DFT results

r²SCAN+rVV10 gives a (100) slab of Ca2O4Sn (Pbam) (11.5 Å thick film) an ionization potential (IP) of 5.82 eV.

PBEsol predicts that the (110) surface of Fr3IrF6 (Fm-3m) (10.2 Å film) has an ionization potential (IP) of 3.44 eV.

HLE16 predicts that an ultrathin sheet of S4Te2W3 (Cm) (1-layer-thick film) (remark: doubtful) has an ionization potential (IP) of 5.77 eV.

r2SCAN gives a (10-10) slab of Al2Ga3InN6 (P31m) (9.6 Å thick film) an ionization potential (IP) of 6.15 eV.

PBEsol predicts that a (10-11) film of Na2Li2PbSb2 (about 8 Å thick (on the ordered crystal's own axes), with In for the outermost Li) has an ionization potential (IP) of 4.19 eV.

HSE06 gives a (100) slab of BrF2KPb (Cmcm) (8.9 Å thick film) an ionization potential (IP) of 6.93 eV.

HSE06 predicts that a (001) slab of InO4Ru (P2/c) (7.8 Å thick film) (remark: not the ground state) has an ionization potential (IP) of 6.66 eV.

r2SCAN predicts that the (10-10) surface of Cs2LiCrBr6 (P-3m1) (12.9 Å film) has an ionization potential (IP) of 5.83 eV.

SCAN+rVV10 predicts that a sheet of MgSnO2 (Pmm2) (1 layer) (remark: doubtful) has an ionization potential (IP) of 4.76 eV.

LDA predicts that the (100) surface of AgCd2GaO4 (I-42m) (10.2 Å film) has an ionization potential (IP) of 6.83 eV.

PBEsol gives the (101) surface of ScCuOS (P4/nmm) (9.9 Å film) an ionization potential (IP) of 4.47 eV.

rev-vdW-DF2 gives the (100) surface of GaAl4N5 (I-4) (3.5 Å film) an ionization potential (IP) of 5.72 eV.

LDA predicts that a (010) slab of BrHNa2O (P21/m) (5.6 Å thick film) has an ionization potential (IP) of 5.15 eV.

r²SCAN+D3(BJ)-ATM gives a (110) slab of CdF6MgRb2 (Fm-3m) (6.0 Å thick film) an ionization potential (IP) of 7.21 eV.

BEEF-vdW gives the (110) surface of Al2PSb (I-42d) (6.2 Å film) an ionization potential (IP) of 5.37 eV.

HISS+SOC gives a (010) slab of AsGa3In2P4 (Cm) (6.0 Å thick film) an ionization potential (IP) of 5.89 eV.

TM predicts that a (110) slab of double perovskite Ba2CaO6W (Fm-3m) (11.8 Å thick film) has an ionization potential (IP) of 5.04 eV.

PBEsol gives a (110) slab of As2BeGe (I-42d) (3.8 Å thick film) an ionization potential (IP) of 5.33 eV.

HSE06 gives a (010) slab of Ga5PSb4 (Imm2) (10.6 Å thick film) an ionization potential (IP) of 4.91 eV.

HSE03 predicts that a (110) slab of CdMg2N2 (I4/mmm) (6.6 Å thick film) (remark: doubtful: this k-mesh is coarse for a metal) has an ionization potential (IP) of 4.62 eV.

HSE06 gives a neutral Y vacancy in a sheet of YI3 (32-atom cell) (remark: doubtful) an ionization potential (IP) of 6.43 eV.

PBEsol gives the (11-20) surface of Zn2In2O5 (R3m) (3.4 Å film) an ionization potential (IP) of 5.79 eV.

OFR2 predicts that a (101) slab of NaO2Tl (I41/amd) (12.8 Å thick film) has an ionization potential (IP) of 4.53 eV.

rMS-RPBEl gives a (010) slab of Cd3HgMgTe5 (Cm) (9.2 Å thick film) an ionization potential (IP) of 5.28 eV.

PBEsol predicts that a (11-20) slab of BaCl6InLi (P312) (9.9 Å thick film) has an ionization potential (IP) of 7.26 eV.

SCAN+rVV10 predicts that a (010) slab of Bi2GeSe5Sn (Cm) (8.7 Å thick film) has an ionization potential (IP) of 4.90 eV.

HSE06 predicts that a (001) slab of CaCuLaTe3 (P21/m) (9.6 Å thick film) has an ionization potential (IP) of 5.15 eV.

HSE06 predicts that a (010) slab of BaPb4Se5 (Immm) (12.4 Å thick film) has an ionization potential (IP) of 4.55 eV.

HSE06 gives the (010) surface of InAl3P3As (Cm) (6.0 Å film) an ionization potential (IP) of 5.91 eV.

r2SCAN predicts that the (010) surface of InAl2P2As (Cm) (4.0 Å film) has an ionization potential (IP) of 5.98 eV.

HISS predicts that the (010) surface of Rb2LiVS4 (Fddd) (6.5 Å film) has an ionization potential (IP) of 5.93 eV.

r²SCAN+rVV10 gives a (11-20) slab of AsGa2N (R3m) (3.6 Å thick film) an ionization potential (IP) of 5.71 eV.